First-principles data

When the Sc-Pd-Au-Ga compound ScPdAuGa (F-43m) is calculated with r2SCAN, the L* is 77, the a* is 8, the colour coordinate b* is 22 and the chroma (C*ab) is 23. We ran r2SCAN on TlTiO(PO4) (Pna21) and found that its closest P–O contact distance is 1.53 Å, its closest Ti–O contact distance is 1.77 Å and its closest Tl–O contact distance is 2.70 Å. We ran r²SCAN+rVV10 on barium copper telluride (BaCu₂Te₂) (Pnma) and found that its hole effective mass along the b axis is 0.22 m_0, its c-axis hole effective mass is 1.0 m_0 and its mh* along a is 1.1 m_0. We ran r2SCAN on lithium zirconium arsenide (Li₂ZrAs₂) (P-3m1) and found that its Zr 4d partial density of states at the Fermi level per eV per Zr atom is 0.16, its As 4s partial density of states at the Fermi level per eV per As atom is 0.001 and its As 4p partial density of states at the Fermi level per eV per As atom is 0.046.